Calculated properties

With DFT-PBEsol, we obtain for a neutral H interstitial defect in Ti₅MoIr₆ [Pm, no. 6] (24-atom cell) a largest atomic shift in the host crystal of 0.080 Å.

With revPBE+D3(BJ), we obtain for BiSbSe₂Te [R3m, no. 160] an atomic volume of 28 A^3/atom.